* Pb4SnS3Se2 (Imm2): PBEsol (remark: without LO-TO splitting) ω_max(Γ) 220 cm⁻¹
* lanthanum osmium silicide (LaOsSi3) (I4mm): PBEsol (remark: without LO-TO splitting) ω_max(Γ) 402 cm⁻¹
* La4SeS3Po2 (Cm): r²SCAN low-frequency dielectric constant 16.0
* ordered InP0.25As0.75 (Pm): r²SCAN ΔH_f -0.38 eV/atom
* cesium rubidium potassium arsenide (CsRb3K2As2) (P3m1), at 2 GPa: r²SCAN+D3(BJ) computed band-gap energy 0.46 eV
* TaNi6Sn intermetallic (P4/mmm), (110) biaxial strain, ε = +1%: r²SCAN a-axis length 3.671 Å, c 7.386 Å, mass density 10.88 g/cc, ⟨d_NN⟩ 2.559 Å, minimum distance from Sn to its nearest neighbors 2.573 Å, longest Sn–X distance (X = first-shell neighbor) 2.654 Å
* BaSi2 (barium disilicide) (P63mc): r²SCAN (remark: doubtful) room-temperature resistivity 62.4 μΩ·cm
* stannite copper cadmium germanium sulfide: r²SCAN lowest zone-center optical phonon frequency (negative if imaginary) 60.71 cm⁻¹
* Bi4S4ICl3 (P3m1): rVV10 polycrystalline shear modulus in the Voigt-Reuss-Hill approximation 11.87 GPa, Hill Young's modulus E_H 30.50 GPa, second-order elastic constant C11 60.32 GPa, second-order elastic constant C12 20.58 GPa, second-order elastic constant C13 13.15 GPa, second-order elastic constant C33 23.63 GPa
* titanium copper gallium carbide (Ti4CuGaC2) (P-6m2): r²SCAN density of states within about 0.2 eV of the Fermi energy 0.670 states/eV per atom
* ordered Sc0.5In0.5N (Pmm2): r²SCAN computed smallest direct gap 1.845 eV
* quartz-type germanium dioxide, (0001) biaxial strain, ε = -3%: PET-OMAD-S (machine-learned potential) lowest zone-center optical phonon frequency (negative if imaginary) 124.0 cm⁻¹
* Y4CNO2 (I4/mmm): r²SCAN+rVV10 (remark: doubtful: it includes the strain energy of another functional's geometry) ΔH_f -2.40 eV/atom
* K2PdF3Cl (Amm2): HISS computed band-gap energy 4.53 eV
* CsHS (cesium hydrosulfide) (P21/m): r²SCAN+D4 low-frequency dielectric constant 6.4
* ordered ZnSe0.25Te0.75 (R3m): LDA average volume per atom 25.9 Å³ per atom
* ZrTe2 (zirconium ditelluride) (R-3m), (0001) biaxial strain, ε = -1%: BEEF-vdW density of states within about 0.2 eV of the Fermi energy 0.316 states/eV per atom, Fermi-surface average of v_F 4.624 10⁵ m/s, strain energy 1.358 meV per atom, ⟨σ_∥⟩ (tension positive) -0.579 GPa
* CaB2Se4 (Cccm): SevenNet-0 (machine-learned potential) incompressibility 34 GPa
* ZnGa2STe2Se (P1), (100) biaxial strain, ε = +1.6%: HSE06 computed smallest direct gap 1.800 eV
* rock salt gallium nitride (Fm-3m), uniaxial ε_[001] = +2%, ε_⊥ = 0: MVS computed band-gap energy 1.72 eV; vs measured: unstrained GaN (hexagonal, P63mc): band gap 3.5 eV (0 K)
* VW2N3 (Cm), on the lattice of TaW2N3: HISS+SOC computed band-gap energy 0.00 eV
* Ta2Si3C5 (P3m1): r²SCAN lowest zone-center optical phonon frequency (negative if imaginary) 61.68 cm⁻¹
* Hf2Mn3Fe (R-3m), +2% uniaxial strain along [0001]: SevenNet-l3i5 (machine-learned potential) average volume per atom 14.4 Å³ per atom
* PtAu5 (C2/m): rev-vdW-DF2 density of states within about 0.2 eV of the Fermi energy 0.335 states/eV per atom